DFT results

[DFT (r2SCAN)] La3CI6 [P-1]: formation energy = -1.5 eV/atom